DFT results

The reaction TiCl4 → TiCl3* + Cl* (dissociative adsorption) on monolayer MoS2, with one top S in 16 missing (1.40 nm² slab cell) was studied in r2SCAN+rVV10 (remark: the saddle may be that of another motion), where its transition-state Bader charge of the reacting Mo atom equals 1.25 e, its transition-state Bader charge of the reacting S atom equals -0.80 e, its transition-state Bader charge of the reacting Ti atom equals 1.98 e and its transition-state Bader charge of the reacting Cl atom equals -0.60 e.